Crystal & System & Theory & Remark & Result \\
\hline
one F atom replacing one O atom in a-InGaZnO$_4$ at a reduced density of 5.24 g/cm³ & at an O site originally bonded to Ga at 1.82 Å, Ga at 1.89 Å, Zn at 2.03 Å, Fermi level at the conduction band minimum, against ½F2 and ½O2 & HISS & a learned potential made the glass; not checked against measurements; one site in one model & formation energy of the defect in the +1 charge state -0.39 eV \\
interstitial F in amorphous In-Ga-Zn oxide (In:Ga:Zn = 5:1:3) & at a site where it rests at charge -1 as a fluoride ion, with F bonded to In at 2.14 Å, Zn at 2.21 Å, Fermi level at the conduction band minimum, against ½F2 & HSE06 & a learned potential made the glass; not checked against measurements; one site in one model & formation energy of the defect in the -1 charge state -2.76 eV \\
missing oxygen atom in amorphous In-Ga-Zn oxide with In, Ga and Zn in the atomic ratio 5:1:6 & mean over 7 sites with 2 In + 2 Zn around the O site, Fermi level at the conduction band minimum, against ½O2 & HSE06 & a learned potential made the glass; not checked against measurements; some of its traps are shallow in r2SCAN, and may ionise in a larger cell & formation energy of the defect in the 0 charge state 3.00 eV \\
an O vacancy near the interface of amorphous Al2O3 on amorphous In3GaZn2O8 & 1.4 Å into the amorphous In3GaZn2O8 from interface 2, at a site bonded to 1 Ga + 2 In + 1 Zn, Fermi level at the VBM of amorphous In3GaZn2O8, against O2 molecules & HISS & one site in one model; not converged with the cell's size; not checked against measurements & formation energy, charge state +1 1.59 eV; formation energy, charge state 0 3.95 eV \\
vacant Si site near the interface between a SiO$_2$ overlayer and Si$_{0.75}$Ge$_{0.25}$(110) constrained to the in-plane lattice of Si & 4.5 Å into the Si0.75Ge0.25 from interface 2, at a site bonded to 1 Ge + 3 Si, Fermi level at the VBM of Si0.75Ge0.25, against Si & HSE06 & one site in one model; not checked against measurements & formation energy, charge state +1 3.81 eV; formation energy, charge state -1 4.04 eV \\
CH2C(C)C(CH2)CH2 adsorbed on Ru(10-15) & - & RPBE//rev-vdW-DF2 & the same calculation in rev-vdW-DF2 missed its lab check & formation energy ΔE$_f$ with respect to gaseous CH$_4$ and H$_2$ 6.42 eV \\
hydrogen interstitial defect in amorphous In-Ga-Zn oxide of metal composition In:Ga:Zn = 2:3:1 & mean over sites, Fermi level at the conduction band minimum, against ½H2 & HISS & a learned potential made the glass; not checked against measurements & formation energy of the defect in the +1 charge state -0.33 eV; defect formation energy ΔE$_f$(q = -1) with q = -1 limited to hydride geometries 0.62 eV \\
Cl at an interstitial site in amorphous Ga-Zn oxide (Ga:Zn = 1:5 at. ratio) & at a site where it rests at charge -1 as a chloride ion, with Cl bonded to Zn at 2.33 Å, Zn at 2.59 Å, Fermi level at the conduction band minimum, against ½Cl2 & HISS & a learned potential made the glass; not checked against measurements; one site in one model & formation energy of the defect in the -1 charge state -2.10 eV \\